1. tetragonal RhNi<sub>2</sub>MgN (No. 123): r²SCAN σ<sub>abs</sub>/V for a small spherical nanoparticle in water at λ = 400–700 nm 21 μm²/μm³, σ<sub>abs</sub>/V for a small spherical nanoparticle in water at λ = 700–1350 nm 8.1 μm²/μm³
2. Bi3AuSe2 (P-3m1): r2SCAN+rVV10 σ<sub>abs</sub>/V for a small spherical nanoparticle in water at λ = 400–700 nm 11 μm²/μm³, σ<sub>abs</sub>/V for a small spherical nanoparticle in water at λ = 700–1350 nm 3.0 μm²/μm³
3. cubic In<sub>5</sub>MgSe<sub>8</sub> (No. 216): r2SCAN+rVV10 σ<sub>abs</sub>/V for a small spherical nanoparticle in water at λ = 400–700 nm 2.5 μm²/μm³, σ<sub>abs</sub>/V for a small spherical nanoparticle in water at λ = 700–1350 nm 4.9 μm²/μm³
4. tetragonal Ga<sub>2</sub>MnTi (No. 123): r²SCAN σ<sub>abs</sub>/V for a small spherical nanoparticle in water at λ = 400–700 nm 13 μm²/μm³, σ<sub>abs</sub>/V for a small spherical nanoparticle in water at λ = 700–1350 nm 6.3 μm²/μm³
5. tetragonal SnPdPt<sub>2</sub> (No. 123): r²SCAN σ<sub>abs</sub>/V for a small spherical nanoparticle in water at λ = 400–700 nm 11 μm²/μm³, σ<sub>abs</sub>/V for a small spherical nanoparticle in water at λ = 700–1350 nm 2.1 μm²/μm³
6. La3YSe4 (Cmmm): r2SCAN+rVV10 σ<sub>abs</sub>/V for a small spherical nanoparticle in water at λ = 400–700 nm 40 μm²/μm³, σ<sub>abs</sub>/V for a small spherical nanoparticle in water at λ = 700–1350 nm 15 μm²/μm³
7. orthorhombic Al<sub>9</sub>Ir<sub>3</sub>Sc<sub>2</sub> (No. 63): r²SCAN σ<sub>abs</sub>/V for a small spherical nanoparticle in water at λ = 400–700 nm 11 μm²/μm³, σ<sub>abs</sub>/V for a small spherical nanoparticle in water at λ = 700–1350 nm 5.3 μm²/μm³
8. tetragonal Al<sub>2</sub>Ni<sub>4</sub>NbSc (No. 123): r²SCAN σ<sub>abs</sub>/V for a small spherical nanoparticle in water at λ = 400–700 nm 12 μm²/μm³, σ<sub>abs</sub>/V for a small spherical nanoparticle in water at λ = 700–1350 nm 7.8 μm²/μm³
9. tetragonal Tl<sub>3</sub>CdNa<sub>4</sub> (No. 115): r²SCAN σ<sub>abs</sub>/V for a small spherical nanoparticle in water at λ = 400–700 nm 14 μm²/μm³, σ<sub>abs</sub>/V for a small spherical nanoparticle in water at λ = 700–1350 nm 4.4 μm²/μm³
10. tetragonal RhNiYGe<sub>2</sub> (No. 129): r²SCAN σ<sub>abs</sub>/V for a small spherical nanoparticle in water at λ = 400–700 nm 18 μm²/μm³, σ<sub>abs</sub>/V for a small spherical nanoparticle in water at λ = 700–1350 nm 6.0 μm²/μm³
11. La4PSe3 (I4/mmm): r2SCAN+rVV10 σ<sub>abs</sub>/V for a small spherical nanoparticle in water at λ = 400–700 nm 15 μm²/μm³, σ<sub>abs</sub>/V for a small spherical nanoparticle in water at λ = 700–1350 nm 30 μm²/μm³
12. Ba2Y2Bi2S (I4/mmm): r2SCAN+rVV10 σ<sub>abs</sub>/V for a small spherical nanoparticle in water at λ = 400–700 nm 15 μm²/μm³, σ<sub>abs</sub>/V for a small spherical nanoparticle in water at λ = 700–1350 nm 9.4 μm²/μm³
13. Ba4Pt2In3 (C2/m): r²SCAN σ<sub>abs</sub>/V for a small spherical nanoparticle in water at λ = 400–700 nm 27 μm²/μm³, σ<sub>abs</sub>/V for a small spherical nanoparticle in water at λ = 700–1350 nm 6.6 μm²/μm³
14. cubic RuCaRa<sub>2</sub>O<sub>6</sub> (No. 225): r²SCAN σ<sub>abs</sub>/V for a small spherical nanoparticle in water at λ = 400–700 nm 15 μm²/μm³, σ<sub>abs</sub>/V for a small spherical nanoparticle in water at λ = 700–1350 nm 4.8 μm²/μm³
15. orthorhombic InAu<sub>5</sub>Ca<sub>6</sub> (No. 65): r²SCAN σ<sub>abs</sub>/V for a small spherical nanoparticle in water at λ = 400–700 nm 41 μm²/μm³, σ<sub>abs</sub>/V for a small spherical nanoparticle in water at λ = 700–1350 nm 3.6 μm²/μm³
16. tetragonal PtNi<sub>3</sub> (No. 139): r²SCAN σ<sub>abs</sub>/V for a small spherical nanoparticle in water at λ = 400–700 nm 13 μm²/μm³, σ<sub>abs</sub>/V for a small spherical nanoparticle in water at λ = 700–1350 nm 3.2 μm²/μm³
17. Ag2Au7Ge2 (Immm): r²SCAN σ<sub>abs</sub>/V for a small spherical nanoparticle in water at λ = 400–700 nm 20 μm²/μm³, σ<sub>abs</sub>/V for a small spherical nanoparticle in water at λ = 700–1350 nm 3.0 μm²/μm³
18. orthorhombic Ga<sub>5</sub>PtPdCa (No. 44): r²SCAN σ<sub>abs</sub>/V for a small spherical nanoparticle in water at λ = 400–700 nm 16 μm²/μm³, σ<sub>abs</sub>/V for a small spherical nanoparticle in water at λ = 700–1350 nm 3.9 μm²/μm³
19. tetragonal AlIn<sub>8</sub>Mg<sub>2</sub> (No. 123): r²SCAN σ<sub>abs</sub>/V for a small spherical nanoparticle in water at λ = 400–700 nm 4.5 μm²/μm³, σ<sub>abs</sub>/V for a small spherical nanoparticle in water at λ = 700–1350 nm 1.2 μm²/μm³
20. tetragonal In<sub>5</sub>RuLa (No. 123): r²SCAN σ<sub>abs</sub>/V for a small spherical nanoparticle in water at λ = 400–700 nm 14 μm²/μm³, σ<sub>abs</sub>/V for a small spherical nanoparticle in water at λ = 700–1350 nm 5.9 μm²/μm³
21. cubic AuSb (No. 225): r²SCAN σ<sub>abs</sub>/V for a small spherical nanoparticle in water at λ = 400–700 nm 7.7 μm²/μm³, σ<sub>abs</sub>/V for a small spherical nanoparticle in water at λ = 700–1350 nm 1.6 μm²/μm³
22. monoclinic Ag<sub>2</sub>TeS (No. 5): r²SCAN σ<sub>abs</sub>/V for a small spherical nanoparticle in water at λ = 400–700 nm 35 μm²/μm³, σ<sub>abs</sub>/V for a small spherical nanoparticle in water at λ = 700–1350 nm 5.2 μm²/μm³
23. orthorhombic In<sub>4</sub>AuSr (No. 51): r²SCAN σ<sub>abs</sub>/V for a small spherical nanoparticle in water at λ = 400–700 nm 11 μm²/μm³, σ<sub>abs</sub>/V for a small spherical nanoparticle in water at λ = 700–1350 nm 3.3 μm²/μm³
24. orthorhombic Sn<sub>3</sub>InIr (No. 51): r²SCAN σ<sub>abs</sub>/V for a small spherical nanoparticle in water at λ = 400–700 nm 14 μm²/μm³, σ<sub>abs</sub>/V for a small spherical nanoparticle in water at λ = 700–1350 nm 6.0 μm²/μm³